cubic MgLaCuZn (F-43m, #216), using the MgScCuZn cell parameters
functional: HSE06 hybrid DFT
density of states within about 0.2 eV of the Fermi energy: 0.271 states/eV per atom
average vF: 5.807 10⁵ m/s

cubic ZrV4W (F-43m, #216)
functional: DFT-LDA
density of states within about 0.2 eV of the Fermi energy: 1.382 states/eV per atom

HfTiAu2 (P4mm), -1.5% biaxial strain in the (001) plane
functional: DFT (PBEsol)
density of states within about 0.2 eV of the Fermi energy: 0.511 states/eV per atom
average vF: 4.462 10⁵ m/s
strain energy: 4.880 meV atom⁻¹
average in-plane stress (tensile positive): -2.951 GPa

trigonal BaAl2H2 (P-3m1, #164), using the BaGa2H2 cell parameters
functional: PBEsol+D3(BJ)
density of states within about 0.2 eV of the Fermi energy: 0.073 states/eV per atom

LaNi2Ga (R-3m)
functional: WC
density of states within about 0.2 eV of the Fermi energy: 0.755 states/eV per atom
average vF: 3.708 10⁵ m/s

WC-type tantalum monocarbide, +3.38% shear deformation between [11-20] and [1-100]
functional: DFT-LDA
density of states within about 0.2 eV of the Fermi energy: 0.788 states/eV per atom
average vF: 3.839 10⁵ m/s
strain energy: 7.076 meV atom⁻¹
shearing stress (τ): 5.943 GPa

tetragonal RuPt2AuAl2 (P-4m2, #115)
functional: DFT (PBEsol)
density of states within about 0.2 eV of the Fermi energy: 0.648 states/eV per atom
C11: 168.2 GPa
C12: 171.0 GPa
C13: 159.3 GPa
C33: 196.0 GPa
C44: 45.66 GPa

WMo2C3 (Amm2)
functional: WC
density of states within about 0.2 eV of the Fermi energy: 0.193 states/eV per atom

L12 zirconium trialuminide (Pm-3m, #221)
functional: WC
density of states within about 0.2 eV of the Fermi energy: 0.462 states/eV per atom
average vF: 7.093 10⁵ m/s

cubic Zr3AlC (Pm-3m, #221), using the Ti3AlC cell parameters
functional: DFT (PBEsol)
density of states within about 0.2 eV of the Fermi energy: 0.319 states/eV per atom

tetragonal Hf4Co (I4/m, #87), at 6 GPa
functional: DFT (PBEsol)
density of states within about 0.2 eV of the Fermi energy: 1.026 states/eV per atom

YCuSn (P4/nmm)
functional: DFT-LDA
density of states within about 0.2 eV of the Fermi energy: 0.304 states/eV per atom